Simulation summary

At the DD-r²SCAN level, a nearest-neighbor F_O–Si_Hf pair in baddeleyite-type HfO2 (most stable geometry for each charge state) (remark: not checked against measurements) shows a relaxation volume of the defect with charge 0 of 2.2 Å³. At the r²SCAN-D4/SMD//B3LYP-D4 with 12 explicit outer waters level, the reaction [VF5(H2O)]²⁻ + F⁻ ⇌ [VF6]³⁻ + H2O in aqueous solution (remark: the same calculation in ωB97M-V/SMD missed its lab check; the method's mean absolute error on like measurements is 1.9 log units) shows a log K for binding at 25 °C of -4.9.